Calculated properties

formula, space group, system, method, remark, result
InGaZnO4, P2/m, "N_O, with an ordered cation distribution, O site with local environment 2 Ga + 2 Zn, mean neighbour distance 1.99 Å, net spin moment 2 μB when the charge is +1 and 1 μB when it is 0, in a metastable geometry when it is 0", r2SCAN, one charge is never the lowest (negative U); from an extrapolated curve; such values missed their lab check, "relaxation energy (charge +1, from the geometry of charge 0) 0.53 eV; Huang Rhys factor (charge +1, from the geometry of charge 0) 13"
AlN, -, "H_i, total magnetic moment 0 μB for q = +1 and 1 μB for q = 0, metastable configuration at q = 0", HSE06, one charge is never the lowest (negative U); such values missed their lab check, "relaxation energy (charge +1, from the geometry of charge 0) 1.74 eV; Huang Rhys factor (charge +1, from the geometry of charge 0) 33; effective phonon energy (charge +1, along the +1/0 configuration coordinate) 49 meV; effective phonon energy (charge 0, along the +1/0 configuration coordinate) 39 meV; emission width at 0 K (hole capture at charge 0) 0.68 eV"
β-Ga2O3, C2/m, "Pt on Ga's site, on the Ga site with 6 O neighbours at a mean 2.00 Å, net spin 0 μB at charge +1 and 1 μB at charge 0", DD-r²SCAN, such values missed their lab check, "relaxation energy (charge +1, from the geometry of charge 0) 1.67 eV; Huang Rhys factor (charge +1, from the geometry of charge 0) 29; effective phonon energy (charge +1, along the +1/0 configuration coordinate) 54 meV; relaxation energy (charge 0, from the geometry of charge +1) 1.57 eV; Huang Rhys factor (charge 0, from the geometry of charge +1) 35; effective phonon energy (charge 0, along the +1/0 configuration coordinate) 41 meV"
monoclinic HfO2, P21/c, "F on O's site next to interstitial H, on the O site with 3 Hf neighbours at a mean 2.08 Å, net spin 1 μB at charge +1 and 0 μB at charge 0, in a metastable form at charge +1", HISS, one charge is never the lowest (negative U); such values missed their lab check, "relaxation energy (charge +1, from the geometry of charge 0) 1.89 eV; relaxation energy (charge 0, from the geometry of charge +1) 2.40 eV"
CdI2-type HfS2, -, Ta_i, r²SCAN+rVV10 with HSE06 band edges, "a lower state may be missing; unreliable, as a larger cell changes the relaxation energy greatly", relaxation energy (hole capture at charge +2) 0.33 eV
4H-SiC, -, "Cl_C–V_C center, hexagonal–hexagonal C site pair, spin magnetic moment per defect of 0 μB at charge +1 and 1 μB at charge 0", DD-r²SCAN, such values missed their lab check, "relaxation energy (charge +1, from the geometry of charge 0) 0.78 eV; Huang Rhys factor (charge +1, from the geometry of charge 0) 14; effective phonon energy (charge +1, along the +1/0 configuration coordinate) 53 meV; relaxation energy (charge 0, from the geometry of charge +1) 0.57 eV; Huang Rhys factor (charge 0, from the geometry of charge +1) 11; effective phonon energy (charge 0, along the +1/0 configuration coordinate) 49 meV"
GaAs, -, "Ir_i, total magnetic moment 2 μB for q = +1 and 1 μB for q = 0, metastable configuration at q = +1", r2SCAN, the spin is unsure; from an extrapolated curve; such values missed their lab check, "relaxation energy (charge +1, from the geometry of charge 0) 0.26 eV; Huang Rhys factor (charge +1, from the geometry of charge 0) 28"
α-Al2O3, R-3c, "Au_i, total magnetic moment 0 μB for q = +3 and 1 μB for q = +2, metastable configuration at q = +2", HSE06, the same atoms are lower as another defect; such values missed their lab check, "relaxation energy (charge +3, from the geometry of charge +2) 1.12 eV; Huang Rhys factor (charge +3, from the geometry of charge +2) 24; effective phonon energy (charge +3, along the +3/+2 configuration coordinate) 36 meV; relaxation energy (charge +2, from the geometry of charge +3) 1.27 eV; Huang Rhys factor (charge +2, from the geometry of charge +3) 26; effective phonon energy (charge +2, along the +3/+2 configuration coordinate) 40 meV"